reaction Ni(CH2CHCH2)(Cp)* → Ni(cyclo[CCHCHCHCH])(CH2CHCH2)* + H* on Ni-terminated δ-Ni2Si(100) (axes b < a < c); optB88-vdW//rev-vdW-DF2 (remark: the same calculation in rev-vdW-DF2 missed its lab check; close to its periodic image, so may depend on the cell's size; the barrier may be too low, as DFT didn't follow the whole path); transition-state energy relative to the adsorbed reactant 1.50 eV; transition-state energy relative to the gas-phase reactant -1.60 eV
2H-WSe2 (monolayer, free-standing), defect: adjacent V_W + V_Se; DFT-HSE06 (remark: a charge is only barely stable; such values missed their lab check); transition level ε(+1/0) measured from the VBM 0.02 eV; transition level ε(+1/0) measured down from the CBM 2.06 eV; ε(+1/0) vs. vacuum -5.46 eV; transition level ε(-1/-2) measured from the VBM 2.02 eV; transition level ε(-1/-2) measured down from the CBM 0.05 eV; ε(-1/-2) vs. vacuum -3.45 eV
H_i in low-density a-InGaZnO4 (ρ = 5.53 g/cm³), mean over O sites bonded to 2 In + 1 Ga + 1 Zn; DFT-r2SCAN (remark: a learned potential made the glass; not checked against measurements); ΔE_site relative to the average oxygen site (charge +1) 0.15 eV
isolated Ga atom on a suspended pristine 1T-PtSe2 monolayer; rev-vdW-DF2 on r²SCAN+rVV10 geometries (remark: not checked against measurements; a trap on the path costs more to leave); through-sheet diffusion barrier from where the atom lands 1.66 eV
isolated Cu adatom on Ta(110) under 3% biaxial tensile strain; transition-state theory on PBEsol with r²SCAN+rVV10's prefactor (remark: not checked against measurements); single-path hopping rate in the most favourable direction at 25 °C 910000 s⁻¹; single-path hopping rate in the most favourable direction at 100 °C 1.5e+07 s⁻¹; single-path hopping rate in the most favourable direction at 250 °C 3.6e+08 s⁻¹; single-path hopping rate in the most favourable direction at 400 °C 2.1e+09 s⁻¹
Cu2O(100) with 5.6×10¹⁴ cm⁻² bridging OH (copper native oxide model), reaction O-[C3H9Si]* + MoCl5 → O-MoCl4* + [C3H9Si]Cl at a full inhibitor layer of (dimethylamino)trimethylsilane (bound by SiMe3(NMe2) + H* → SiC3H9* + C2H7N; 2.8 per nm²), less one molecule per cell,, 1.43 nm² cell; optB88-vdW//r²SCAN+rVV10 (remark: not checked against measurements; an unconfirmed saddle); TS energy relative to separated reactants 0.21 eV; surface reaction barrier starting from the adsorbed state 2.03 eV
TiN (Fm-3m), in tension along [110], other stresses relaxed; DFT-r2SCAN (remark: past the first instability in r2SCAN); transverse strain along [001] at 15% tensile strain -2.8 %; transverse strain along [001] at 17.5% tensile strain -3.4 %; transverse strain along [001] at 20% tensile strain -3.8 %; transverse strain along [001] at 22.5% tensile strain -4.3 %; transverse strain along [001] at 25% tensile strain -4.8 %; transverse strain along [001] at 27.5% tensile strain -5.1 %
Si (Fd-3m), ordered Ge-for-Si substitution (1 per 2 Si sites), neutral SiGe cell of symmetry F-43m, in tension along [111], other stresses relaxed; RPBE (remark: not checked against measurements; earlier instabilities weren't tested); ideal tensile strength (ITS, first local maximum in true stress) 14.4 GPa; critical engineering strain ε_c at peak tensile stress 17.5 %; change in ideal tensile strength relative to the pure host -21.4 %
NH3 adsorbed on Ir(111); rev-vdW-DF2 (remark: this method missed its lab check on binding energies); Gibbs adsorption energy within the harmonic approximation at 200 °C and 10 Pa -0.14 eV; Gibbs adsorption energy within the harmonic approximation at 300 °C and 10 Pa 0.08 eV; Gibbs adsorption energy within the harmonic approximation at 400 °C and 10 Pa 0.30 eV
polar Pca2₁ HfO2 with cation-site fractions of 12.5% Y and 12.5% Ta, stress-free, one quasi-random Hf24Y4Ta4O64 cell; HSE06 on r²SCAN+rVV10 geometries (remark: not checked against measurements); computed energy gap (counting any defect levels) 5.23 eV
4H-SiC(0001), with one OH on each top Si atom, Al atom (bonded to 2 C and Cl, and to O of the surface) of intact adsorbed AlMe2Cl, coverage 1.02 per nm²; HSE06 ΔSCF on r²SCAN+rVV10 geometries (remark: not checked against measurements; an idealized termination); ΔE_B(Al 2p3/2) relative to gaseous Me2AlCl (reference Al bound to 2 C and Cl) -2.36 eV
isolated neutral Cs–Os atom pair, lowest electronic state found, classical scattering by the repulsive part of the potential, Os striking Cs at rest, by laboratory energy; scalar-relativistic r²SCAN (remark: not checked against measurements); nuclear stopping cross section at 243 eV 675 eV Å²; nuclear stopping cross section at 729 eV 1350 eV Å²; nuclear stopping cross section at 2431 eV 2610 eV Å²; nuclear stopping cross section at 7294 eV 4400 eV Å²